Simulation summary

Q: What does HSE06 give for substitutional Fe on the Pt site (Fe_Pt) (site 7 of 7) in NiPt7Si8 (Pm) (on 1 of 14 sublattice sites)?
A: The ΔE_sub is 1.62 eV.

Task: estimate the r2SCAN result for substitutional Rh on the Zn site (Rh_Zn) in chalcopyrite ZnSiP2 (on 1 of 8 sublattice sites).
Answer: ΔE_sub 1.03 eV

Task: estimate the PET-MAD-S 1.6 (machine-learned potential) result for substitutional Cu on the Cd site (Cu_Cd) in Hg2CdMgSe4 (I-42m) (on 1 of 4 sublattice sites).
Answer: ΔE_sub 1.38 eV

Q: What does r2SCAN give for substitutional As on the O site (As_O) in pyrite-type IrO2 (on 1 of 16 sublattice sites) (remark: doubtful)?
A: The ΔE_sub is 3.53 eV.

Q: What does r2SCAN give for Br substituting for O in delafossite CuAlO2 (R-3m) (1 in 14)?
A: The ΔE_sub is 6.89 eV.

Task: estimate the PBEsol result for substitutional P on the Te site (P_Te) in AgSrTeF (P4/nmm) (on 1 of 8 sublattice sites).
Answer: ΔE_sub 1.18 eV

Task: estimate the PBEsol result for substitutional Sn on the Ga site (Sn_Ga) (site 1 of 3) in Ga3Sc4Ge (Pmm2) (on 1 of 12 sublattice sites).
Answer: ΔE_sub -0.04 eV

Task: estimate the rVV10 result for substitutional Fe on the Se site (Fe_Se) (site 2 of 2) in beta-SeO2 (on 1 of 8 sublattice sites).
Answer: ΔE_sub -0.32 eV

Q: What does rev-vdW-DF2 give for substitutional Si on the In site (Si_In) in InSc3Y2N6 (Pmmm) (on 1 of 4 sublattice sites) (remark: doubtful: it includes the strain energy of another functional's geometry)?
A: The ΔE_sub is -0.58 eV.

Q: What does PET-MAD-S 1.6 (machine-learned potential) give for substitutional La on the Sr site (La_Sr) in Ca5Sr2Ba5 (C2/m) (on 1 of 6 sublattice sites)?
A: The ΔE_sub is 0.50 eV.

Task: estimate the r2SCAN result for Pb substituting for Sr in Sr2SnO4 (Cmce) (1 in 8).
Answer: ΔE_sub 4.17 eV

Task: estimate the r2SCAN result for substitutional Ag on the Si site (Ag_Si) in beta-Sr2SiO4 (P21/c) (on 1 of 4 sublattice sites).
Answer: ΔE_sub 12.72 eV